DFT results

Crystal & System & Method & Remark & Core-level Ni 2p3/2 binding energy (from the Fermi level, calibrated to one measured line) [eV] \\
\hline
clean NiSi(010) surface (indexed in Pnma with b as the shortest axis) & surface Ni atom (bonded to 4 Si, and to I and Hf of the adsorbate; 0.3 Å above the adsorbate-free surface's top heavy atom) beside intact adsorbed HfI4, coverage 0.89 per nm² & RPBE ΔSCF on r2SCAN+rVV10 geometries & its lab check passed, but had no case like this; the thin slab distorts; the surface is metastable, as it has a lower form; partly dissociated, with a bond stretched by over 18%; its calibration, in a metal, may not carry over; at best metastable, as a reacted form is lower & 853.07 \\